Computed values

Compound & Case & Method & Remark & Result \\
\hline
wurtzite GaN alloyed with Gd at 33.3% of the cation sites & (0001)-oriented film at -1% biaxial strain, single Ga$_{32}$Gd$_{16}$N$_{48}$ special quasirandom structure & r2SCAN+rVV10 & - & average Z*$_{Born}$(Ga) for directions perpendicular to c 2.72 e; average Born effective charge of Ga, ∥ c 2.80 e; average Z*$_{Born}$(Gd) for directions perpendicular to c 3.23 e; average Born effective charge of Gd, ∥ c 3.42 e; average Z*$_{Born}$(N) for directions perpendicular to c -2.89 e; average Born effective charge of N, ∥ c -3.01 e \\
wurtzite GaN alloyed with Y at 33.3% of the cation sites & (0001)-oriented film at 0% biaxial strain, single Ga$_{32}$Y$_{16}$N$_{48}$ special quasirandom structure & r2SCAN+rVV10 & - & average Z*$_{Born}$(Ga) for directions perpendicular to c 2.71 e; average Born effective charge of Ga, ∥ c 2.77 e; average Z*$_{Born}$(Y) for directions perpendicular to c 3.19 e; average Born effective charge of Y, ∥ c 3.44 e; average Z*$_{Born}$(N) for directions perpendicular to c -2.87 e; average Born effective charge of N, ∥ c -3.00 e \\
wurtzite GaN with In on 33.3% of the cation sites & (0001) film at -2% biaxial strain, one quasi-random Ga32In16N48 cell & r2SCAN+rVV10 & - & average Z*$_{Born}$(Ga) for directions perpendicular to c 2.66 e; average Born effective charge of Ga, ∥ c 2.83 e; average Z*$_{Born}$(In) for directions perpendicular to c 2.77 e; average Born effective charge of In, ∥ c 2.93 e; average Z*$_{Born}$(N) for directions perpendicular to c -2.69 e; average Born effective charge of N, ∥ c -2.87 e \\
Zn-doped wurtzite GaN with 12.5% cation substitution and compensating N vacancies on 4.17% of N sites & fully relaxed, single Ga$_{42}$Zn$_{6}$N$_{46}$ SQS & r2SCAN+rVV10 & - & average Z*$_{Born}$(Ga) for directions perpendicular to c 2.61 e; average Born effective charge of Ga, ∥ c 2.72 e; average Z*$_{Born}$(Zn) for directions perpendicular to c 1.65 e; average Born effective charge of Zn, ∥ c 1.84 e; average Z*$_{Born}$(N) for directions perpendicular to c -2.60 e; average Born effective charge of N, ∥ c -2.73 e \\
wurtzite GaN with Sr on 12.5% of the cation sites and Ti on 12.5% of the cation sites & stress-free, one quasi-random Ga36Sr6Ti6N48 cell & r2SCAN+rVV10 & - & average Z*$_{Born}$(Ga) for directions perpendicular to c 2.74 e; average Born effective charge of Ga, ∥ c 2.84 e; average Z*$_{Born}$(Ti) for directions perpendicular to c 3.47 e; average Born effective charge of Ti, ∥ c 3.76 e; average Z*$_{Born}$(Sr) for directions perpendicular to c 2.32 e; average Born effective charge of Sr, ∥ c 2.39 e \\
wurtzite GaN with 8.33% Mg and 8.33% Ge on the cation sublattice & fully relaxed, single Ga$_{40}$Mg$_{4}$Ge$_{4}$N$_{48}$ SQS & r2SCAN+rVV10 & - & average Z*$_{Born}$(Ga) for directions perpendicular to c 2.64 e; average Born effective charge of Ga, ∥ c 2.77 e; average Z*$_{Born}$(Mg) for directions perpendicular to c 1.85 e; average Born effective charge of Mg, ∥ c 2.00 e; average Z*$_{Born}$(Ge) for directions perpendicular to c 3.12 e; average Born effective charge of Ge, ∥ c 3.12 e \\
wurtzite GaN alloyed with Y at 8.33% of the cation sites & (0001)-oriented film at +1% biaxial strain, single Ga$_{44}$Y$_{4}$N$_{48}$ special quasirandom structure & r2SCAN+rVV10 & - & average Z*$_{Born}$(Ga) for directions perpendicular to c 2.67 e; average Born effective charge of Ga, ∥ c 2.78 e; average Z*$_{Born}$(Y) for directions perpendicular to c 3.19 e; average Born effective charge of Y, ∥ c 3.52 e; average Z*$_{Born}$(N) for directions perpendicular to c -2.71 e; average Born effective charge of N, ∥ c -2.84 e \\
wurtzite GaN with Zn on 18.8% of the cation sites and compensating vacancies on 6.25% of the N sites & stress-free, one quasi-random Ga39Zn9N45 cell & r2SCAN+rVV10 & - & average Z*$_{Born}$(Ga) for directions perpendicular to c 2.60 e; average Born effective charge of Ga, ∥ c 2.68 e; average Z*$_{Born}$(Zn) for directions perpendicular to c 1.64 e; average Born effective charge of Zn, ∥ c 1.93 e; average Z*$_{Born}$(N) for directions perpendicular to c -2.58 e; average Born effective charge of N, ∥ c -2.70 e \\
Pca2₁ ZrO$_{2}$ with 6.25% Ga on cation sites, compensated by vacancies on 1.56% of O sites & (001)-oriented film at 0% biaxial strain, single Zr$_{30}$Ga$_{2}$O$_{63}$ special quasirandom structure & r2SCAN+rVV10 & - & average transverse effective charge Z*$_{T}$ of Ga 3.50 e; average transverse effective charge Z*$_{T}$ of Zr 5.34 e; average transverse effective charge Z*$_{T}$ of O -2.65 e \\
tetragonal (P42/nmc) Hf$_{0.5}$Zr$_{0.5}$O$_{2}$:Ga with Ga at a cation-site fraction of 12.5% and compensating V_O at an O-site fraction of 3.12% & lattice-matched to the polar phase's (111) plane under 0% biaxial strain, own minimum-energy orientation, cation disorder from a single Hf$_{14}$Zr$_{14}$Ga$_{4}$O$_{62}$ SQS & r2SCAN+rVV10 & the tetragonal cell is distorted, and is tetragonal only on average & average transverse effective charge Z*$_{T}$ of Ga 3.31 e; average transverse effective charge Z*$_{T}$ of Hf 5.17 e; average transverse effective charge Z*$_{T}$ of Zr 5.28 e; average transverse effective charge Z*$_{T}$ of O -2.57 e \\
wurtzite GaN with 16.7% Be and 16.7% Si on the cation sublattice & fully relaxed, single Ga$_{32}$Be$_{8}$Si$_{8}$N$_{48}$ SQS & r2SCAN+rVV10 & - & average Z*$_{Born}$(Ga) for directions perpendicular to c 2.62 e; average Born effective charge of Ga, ∥ c 2.76 e; average Z*$_{Born}$(Be) for directions perpendicular to c 1.84 e; average Born effective charge of Be, ∥ c 1.91 e; average Z*$_{Born}$(Si) for directions perpendicular to c 3.15 e; average Born effective charge of Si, ∥ c 3.29 e \\
tetragonal (P42/nmc) Hf0.5Zr0.5O2 with Ga on 6.25% of the cation sites and compensating vacancies on 1.56% of the O sites & clamped to the polar phase's (111) plane at -3% biaxial strain, in its own lowest orientation, one quasi-random Hf15Zr15Ga2O63 cell & r2SCAN+rVV10 & the tetragonal cell is distorted, and is tetragonal only on average & average transverse effective charge Z*$_{T}$ of Ga 3.37 e; average transverse effective charge Z*$_{T}$ of Hf 5.10 e; average transverse effective charge Z*$_{T}$ of Zr 5.21 e; average transverse effective charge Z*$_{T}$ of O -2.56 e \\
Pca2₁ Hf$_{0.5}$Zr$_{0.5}$O$_{2}$ with 18.8% Ga on cation sites, compensated by vacancies on 4.69% of O sites & fully relaxed, single Hf$_{13}$Zr$_{13}$Ga$_{6}$O$_{61}$ SQS & r2SCAN+rVV10 & - & average transverse effective charge Z*$_{T}$ of Ga 3.39 e; average transverse effective charge Z*$_{T}$ of Hf 5.11 e; average transverse effective charge Z*$_{T}$ of Zr 5.24 e; average transverse effective charge Z*$_{T}$ of O -2.54 e \\
P21/c monoclinic phase of HfO$_{2}$ with Ga dopants on 12.5% of cation sites and Ta co-dopants on 12.5% & fully relaxed, single Hf$_{24}$Ga$_{4}$Ta$_{4}$O$_{64}$ SQS & r2SCAN+rVV10 & - & average transverse effective charge Z*$_{T}$ of Ga 3.60 e; average transverse effective charge Z*$_{T}$ of Hf 5.16 e; average transverse effective charge Z*$_{T}$ of Ta 6.14 e; average transverse effective charge Z*$_{T}$ of O -2.54 e \\
wurtzite GaN with Mg on 8.33% of the cation sites and Hf on 8.33% of the cation sites & (0001) film at 0% biaxial strain, one quasi-random Ga40Mg4Hf4N48 cell & r2SCAN+rVV10 & - & average Z*$_{Born}$(Ga) for directions perpendicular to c 2.66 e; average Born effective charge of Ga, ∥ c 2.79 e; average Z*$_{Born}$(Mg) for directions perpendicular to c 1.87 e; average Born effective charge of Mg, ∥ c 2.08 e; average Z*$_{Born}$(Hf) for directions perpendicular to c 3.50 e; average Born effective charge of Hf, ∥ c 4.02 e \\
wurtzite GaN with Sc on 25% of the cation sites & (0001) film at +1% biaxial strain, one quasi-random Ga36Sc12N48 cell & r2SCAN+rVV10 & - & average Z*$_{Born}$(Ga) for directions perpendicular to c 2.70 e; average Born effective charge of Ga, ∥ c 2.80 e; average Z*$_{Born}$(Sc) for directions perpendicular to c 3.00 e; average Born effective charge of Sc, ∥ c 3.35 e; average Z*$_{Born}$(N) for directions perpendicular to c -2.78 e; average Born effective charge of N, ∥ c -2.93 e \\
GaN (wurtzite, compensated vacancies, cation sites 4.17% vacant, N sites 4.17% vacant) & σ = 0, Ga$_{46}$N$_{46}$ supercell & r2SCAN+rVV10 & - & average Z*$_{Born}$(Ga) for directions perpendicular to c 2.61 e; average Born effective charge of Ga, ∥ c 2.69 e; average Z*$_{Born}$(N) for directions perpendicular to c -2.61 e; average Born effective charge of N, ∥ c -2.69 e \\
wurtzite GaN alloyed with In at 16.7% of the cation sites & (0001)-oriented film at +2% biaxial strain, single Ga$_{40}$In$_{8}$N$_{48}$ special quasirandom structure & r2SCAN+rVV10 & - & average Z*$_{Born}$(Ga) for directions perpendicular to c 2.70 e; average Born effective charge of Ga, ∥ c 2.79 e; average Z*$_{Born}$(In) for directions perpendicular to c 2.78 e; average Born effective charge of In, ∥ c 2.99 e; average Z*$_{Born}$(N) for directions perpendicular to c -2.71 e; average Born effective charge of N, ∥ c -2.83 e \\
Ca-doped wurtzite GaN with 12.5% cation substitution and compensating N vacancies on 4.17% of N sites & fully relaxed, single Ga$_{42}$Ca$_{6}$N$_{46}$ SQS & r2SCAN+rVV10 & the gap is narrow, which makes responses unsure & average Z*$_{Born}$(Ga) for directions perpendicular to c 2.62 e; average Born effective charge of Ga, ∥ c 2.76 e; average Z*$_{Born}$(Ca) for directions perpendicular to c 2.29 e; average Born effective charge of Ca, ∥ c 2.48 e; average Z*$_{Born}$(N) for directions perpendicular to c -2.69 e; average Born effective charge of N, ∥ c -2.85 e \\
wurtzite GaN with Ca on 8.33% of the cation sites and Ge on 8.33% of the cation sites & stress-free, one quasi-random Ga40Ca4Ge4N48 cell & r2SCAN+rVV10 & - & average Z*$_{Born}$(Ga) for directions perpendicular to c 2.66 e; average Born effective charge of Ga, ∥ c 2.78 e; average Z*$_{Born}$(Ca) for directions perpendicular to c 2.16 e; average Born effective charge of Ca, ∥ c 2.30 e; average Z*$_{Born}$(Ge) for directions perpendicular to c 3.13 e; average Born effective charge of Ge, ∥ c 3.22 e \\
wurtzite GaN alloyed with La at 41.7% of the cation sites & fully relaxed, single Ga$_{28}$La$_{20}$N$_{48}$ SQS & r2SCAN+rVV10 & - & average Z*$_{Born}$(Ga) for directions perpendicular to c 2.74 e; average Born effective charge of Ga, ∥ c 2.82 e; average Z*$_{Born}$(La) for directions perpendicular to c 3.89 e; average Born effective charge of La, ∥ c 3.97 e; average Z*$_{Born}$(N) for directions perpendicular to c -3.22 e; average Born effective charge of N, ∥ c -3.30 e \\
wurtzite GaN with Sc on 41.7% of the cation sites & (0001) film at 0% biaxial strain, one quasi-random Ga28Sc20N48 cell & r2SCAN+rVV10 & - & average Z*$_{Born}$(Ga) for directions perpendicular to c 2.74 e; average Born effective charge of Ga, ∥ c 2.83 e; average Z*$_{Born}$(Sc) for directions perpendicular to c 3.04 e; average Born effective charge of Sc, ∥ c 3.28 e; average Z*$_{Born}$(N) for directions perpendicular to c -2.87 e; average Born effective charge of N, ∥ c -3.02 e \\
wurtzite GaN alloyed with Sc at 8.33% of the cation sites & (0001)-oriented film at 0% biaxial strain, single Ga$_{44}$Sc$_{4}$N$_{48}$ special quasirandom structure & r2SCAN+rVV10 & - & average Z*$_{Born}$(Ga) for directions perpendicular to c 2.65 e; average Born effective charge of Ga, ∥ c 2.78 e; average Z*$_{Born}$(Sc) for directions perpendicular to c 2.98 e; average Born effective charge of Sc, ∥ c 3.24 e; average Z*$_{Born}$(N) for directions perpendicular to c -2.68 e; average Born effective charge of N, ∥ c -2.82 e \\
wurtzite GaN with Be on 4.17% of the cation sites and Sn on 4.17% of the cation sites & stress-free, one quasi-random Ga44Be2Sn2N48 cell & r2SCAN+rVV10 & - & average Z*$_{Born}$(Ga) for directions perpendicular to c 2.63 e; average Born effective charge of Ga, ∥ c 2.77 e; average Z*$_{Born}$(Be) for directions perpendicular to c 1.88 e; average Born effective charge of Be, ∥ c 1.92 e; average Z*$_{Born}$(Sn) for directions perpendicular to c 3.23 e; average Born effective charge of Sn, ∥ c 3.39 e \\